Computed values

Compound, Space group, System, Functional, Result
wurtzite InN, P6_3mc, Zr replacing In, DFT-r2SCAN, "nearest-neighbor Zr-N distance (charge state +1) 2.09 Å; Zr displacement from the ideal lattice site, charge state +1 0.02 Å"
β-Si3N4, P63/m, Zr on Si's site, DFT-HSE06, "nearest-neighbor Zr-N distance (charge state -4) 1.92 Å; Zr displacement from the ideal lattice site, charge state -4 0.58 Å"
Al7BN8, Cm, "Zr replacing Al, atomically ordered alloy, substitution at the 4b Wyckoff site, 4 neighbouring N atoms, average site–N distance 1.90 Å", DD-RSH-CAM, "nearest-neighbor Zr-N distance (charge state +1) 1.99 Å; Zr displacement from the ideal lattice site, charge state +1 0.10 Å; nearest-neighbor Zr-N distance (charge state 0) 2.05 Å; Zr displacement from the ideal lattice site, charge state 0 0.13 Å; nearest-neighbor Zr-N distance (charge state -1) 2.07 Å; Zr displacement from the ideal lattice site, charge state -1 0.16 Å"
wurtzite AlN, P6_3mc, Zr replacing Al, DFT-HSE06, "nearest-neighbor Zr-N distance (charge state 0) 2.04 Å; Zr displacement from the ideal lattice site, charge state 0 0.23 Å; nearest-neighbor Zr-N distance (charge state -1) 2.13 Å; Zr displacement from the ideal lattice site, charge state -1 0.36 Å"
h-BN, -, Zr replacing B, r²SCAN+rVV10, "nearest-neighbor Zr-N distance (charge state +1) 1.96 Å; Zr displacement from the ideal lattice site, charge state +1 1.07 Å; nearest-neighbor Zr-N distance (charge state 0) 2.00 Å; Zr displacement from the ideal lattice site, charge state 0 1.19 Å; nearest-neighbor Zr-N distance (charge state -1) 2.04 Å; Zr displacement from the ideal lattice site, charge state -1 1.24 Å"
ordered Sc0.125Al0.875N, Cm, "Zr replacing Al, atomically ordered alloy, substitution at the 2a Wyckoff site, 4 neighbouring N atoms, average site–N distance 1.91 Å", DFT-r2SCAN, "nearest-neighbor Zr-N distance (charge state 0) 2.06 Å; Zr displacement from the ideal lattice site, charge state 0 0.16 Å"